At the RPBE level, a Cu monomer on Co(0001) (remark: the same calculation in r2SCAN+rVV10 missed its lab check on barriers) shows a hopping diffusion barrier in the easiest direction of 0.060 eV.
According to RPBE, a Ru monomer on Ir(110) (remark: the same calculation in r2SCAN+rVV10 missed its lab check on barriers; functionals disagree on its spin) has a hopping diffusion barrier in the easiest direction of 0.735 eV, a hopping diffusion barrier in the second easiest direction of 1.376 eV and a barrier for exchange with a surface atom of 0.971 eV.
At the rev-vdW-DF2 level, an isolated Co atom on Ru(0001) precovered with 1 ML of fcc-site H (remark: the same calculation in r2SCAN+rVV10 missed its lab check on barriers) shows a hopping diffusion barrier in the easiest direction of 0.382 eV.
At the RPBE level, a single Mo adatom on W(110) with Cr in a quarter of its top layer (remark: not checked against measurements; the slab's magnetism may be an artefact; the added element's arrangement is assumed) shows a hopping diffusion barrier in the easiest direction of 1.203 eV.
According to PBEsol, an isolated Ru adatom on 2 ML of pseudomorphic Co on Cu(111) (remark: not checked against measurements; the added element's arrangement is assumed) has a hopping diffusion barrier in the easiest direction of 0.119 eV.
According to rev-vdW-DF2, a single Hf adatom on bare TiN(100) (remark: the same calculation in r2SCAN+rVV10 missed its lab check on barriers; the program warned about an electronic state) has a hopping diffusion barrier in the easiest direction of 0.149 eV.
According to r²SCAN+rVV10, a single Mo adatom on Mo(110), with half a layer of O in threefold hollows (2×1) (remark: this method missed its lab check on barriers; the adatom is metastable, as it's lower once it enters or rearranges the surface; it may sink or react before it hops) has a hopping diffusion barrier in the easiest direction of 0.823 eV and a hopping diffusion barrier in the second easiest direction of 1.138 eV.
At the r²SCAN+rVV10 level, a single Co atom adsorbed on Si(111) with a monolayer of Cl (one atop each top-layer Si atom) (remark: this method missed its lab check on barriers; the adatom is metastable, as it's lower once it enters or rearranges the surface; it may sink or react before it hops; it lies within the top layers, so is no ordinary adatom; may depend on the cell and k-mesh) shows a hopping diffusion barrier in the easiest direction of 0.623 eV.
According to r²SCAN+rVV10, a single Mo adatom on one layer of pseudomorphic Ir on Rh(111) (remark: not checked against measurements; the program warned about an electronic state; the slab's magnetism may be an artefact; the added element's arrangement is assumed) has a hopping diffusion barrier in the easiest direction of 0.533 eV.
At the PBEsol level, an isolated Cu adatom on Ta(110) with 25% Pt in the top layer (remark: not checked against measurements; the added element's arrangement is assumed) shows a hopping diffusion barrier in the easiest direction of 0.493 eV.
According to r²SCAN+rVV10, a single Mo adatom on monolayer MoS2 under 1.5% of biaxial tension (remark: this method missed its lab check on barriers; the adatom is metastable, as it's lower once it enters or rearranges the surface; assumes that the spin changes freely along the path) has a hopping diffusion barrier in the easiest direction of 0.326 eV.
At the RPBE level, a single Mo adatom on V(110) (remark: the same calculation in r2SCAN+rVV10 missed its lab check on barriers; the slab's magnetism may be an artefact) shows a hopping diffusion barrier in the easiest direction of 0.238 eV.